{"compound": "amorphous ternary oxide containing indium and gallium in a mole ratio of 2 to 1", "system": "In atom (bonded to 5 O; to 6 O without the defect; 2.33 Å from the defect) at an O vacancy (charge +2; the missing O was bonded to 1 In and 2 Ga; nearest metals Ga at 2.1 Å, Ga at 2.2 Å, In at 2.3 Å, Ga at 3.2 Å and In at 3.5 Å)", "method": "LAK on r²SCAN geometries", "remark": "such values missed their lab check, which had only other elements; a learned potential made the glass", "¹¹⁵In quadrupolar coupling constant C_Q [MHz]": 316}